Crystal, Symmetry, Functional, ΔE_f [eV per atom]
Pt3Sn2S2, R-3m, r²SCAN+D3(BJ), -0.42